Simulation summary

Compound & Symmetry & Method & Remark & Longitudinal speed of sound in a polycrystal [km/s] & Transverse speed of sound in a polycrystal [km/s] & Elastic Debye temperature [K] \\
\hline
AuMnS2 & R-3m, no. 166 & DFT-r2SCAN & doubtful: it relaxed to a cell whose proportions differ from the given one's by over 8% & 3.712 & 1.451 & 180.2 \\